DFT results

crystal  space group  experiment  method  remark  E_form [eV atom⁻¹]
wurtzite MgO  -  MgO (Fm-3m): formation enthalpy -601.6 kJ/mol  DFT-PBE  doubtful: it includes the strain energy of another functional's geometry  -2.45
MnFe3Co4P4  Pm  -  DFT-PBEsol  -  -0.67
La2ScAlO6  I4/m  -  DFT-PBEsol  -  -3.52
In2CO  P3m1  -  revPBE+D3(BJ)  doubtful: it includes the strain energy of another functional's geometry  -0.05